LDA predicts that In3Ga5Al2As2Sb8 in Pm (remark: doubtful: it includes the strain energy of another functional's geometry) has an energy of mixing from In4AlAsSb4 and Ga4AlAsSb4 in the R3m structure of 19.26 meV/atom.

r2SCAN gives monoclinic InGa₇Al₂As₂Sb₈ in Pm, #6 an energy of mixing from In4AlAsSb4 and Ga4AlAsSb4 in the R3m structure of 9.982 meV/atom.